First-principles data

- AlSBr [P3m1]: HSE06+BSE binding energy E<sub>b</sub> of the lowest-energy direct exciton 0.700 eV, lowest bright exciton energy 4.159 eV, refractive index at 589 nm including excitonic effects 2.330
- β-selenium dioxide: G0W0+BSE binding energy E<sub>b</sub> of the lowest-energy direct exciton 1.119 eV, lowest bright exciton energy 4.845 eV, refractive index at 589 nm including excitonic effects 2.108 [experiment: SeO2 (P42/mbc): refractive index = 1.76 (at 589 nm)]
- tetragonal HfLaNaO<sub>4</sub> [P4/nmm, No. 129]: G0W0+BSE (remark: doubtful) binding energy E<sub>b</sub> of the lowest-energy direct exciton 0.911 eV, refractive index at 589 nm including excitonic effects 1.908
- rhombohedral Ga<sub>2</sub>BaAs<sub>2</sub>O<sub>7</sub> [R32, No. 155]: HSE06+BSE binding energy E<sub>b</sub> of the lowest-energy direct exciton 1.234 eV, lowest bright exciton energy 4.247 eV, refractive index at 589 nm including excitonic effects 1.899